When Ni2AuCu [I-4m2] is calculated with hybrid DFT (HSE06), the DOS within ~0.2 eV of EF is 0.390 states/eV per atom, the spin polarisation in the vicinity of the Fermi level is -48.47 % and the maximum local spin moment is 0.880 μB.
We ran hybrid DFT (HSE06) on SrPtCuAs2 [P4/nmm] and found that its DOS within ~0.2 eV of EF is 0.213 states/eV per atom.
We ran DFT (LDA) on MoAl4 [I4/m] and found that its DOS within ~0.2 eV of EF is 0.522 states/eV per atom.
We ran DFT-PBEsol on Co3Pt (100) [I4/mmm] (7.2 Å slab) and found that its DOS within ~0.2 eV of EF is 1.214 states/eV per atom, its spin polarisation in the vicinity of the Fermi level is -73.81 % and its maximum local spin moment is 1.972 μB.
When PtPd5 (11-20) [P-6m2] (6.8 Å slab) is calculated with hybrid DFT (HSE06), the DOS within ~0.2 eV of EF is 1.257 states/eV per atom.
When hcp tin (0001) [P63/mmc] (16.0 Å slab) is calculated with DFT-PBEsol, the DOS within ~0.2 eV of EF is 0.610 states/eV per atom.
We ran hybrid DFT (HSE06) on IrPdSi2 (010) [Pmc21] (6.1 Å slab) and found that its DOS within ~0.2 eV of EF is 0.174 states/eV per atom.
When Hf2N (dihafnium nitride) [P-3m1] is calculated with DFT-PBEsol, the DOS within ~0.2 eV of EF is 0.811 states/eV per atom and the mean magnitude of the group velocity on the Fermi surface is 3.067 10⁵ m/s.
We ran DFT (r2SCAN) on La5In3 (101) [I4/mcm] (11.0 Å slab) and found that its DOS within ~0.2 eV of EF is 1.038 states/eV per atom.
When the (100) surface of MnNi3 [I4/mmm] (5.2 Å film) is calculated with vdW-DF2 (remark: not the ground state), the DOS within ~0.2 eV of EF is 1.318 states/eV per atom, the spin polarisation in the vicinity of the Fermi level is -30.73 % and the maximum local spin moment is 3.772 μB.
We ran DFT (r2SCAN) on La6RuSn2 [P-62m] and found that its DOS within ~0.2 eV of EF is 1.071 states/eV per atom.
We ran DFT-PBEsol on CaYO4 (010) [Cm] (3.7 Å slab) and found that its DOS within ~0.2 eV of EF is 1.158 states/eV per atom.
When Y3GeTe2 (100) [Immm] (4.2 Å slab) is calculated with DFT (LDA), the DOS within ~0.2 eV of EF is 0.638 states/eV per atom.
When LaNi2In (10-10) [P63/mmc] (11.5 Å slab) is calculated with GAM, the DOS within ~0.2 eV of EF is 0.867 states/eV per atom.
When the (100) surface of Au9Sn [C2/m] (18.6 Å film) is calculated with DFT-PBEsol, the DOS within ~0.2 eV of EF is 0.302 states/eV per atom.
We ran DFT-PBEsol on a (110) surface slab of LaAu2 (≈8-Å-thick layer) and found that its DOS within ~0.2 eV of EF is 0.766 states/eV per atom.